Computed values

We ran DFT-LDA on a neutral vacant niobium site (Va$_{\mathrm{Nb}}$) in Li$_{2}$TaNbO$_{6}$ in R3 (periodic cell with 40 atoms) and found that its calculated largest eigenvalue gap in the neighborhood of the Fermi level is 2.204 eV and its calculated ε(lowest unoccupied) − ε(highest occupied) is 0.000 eV.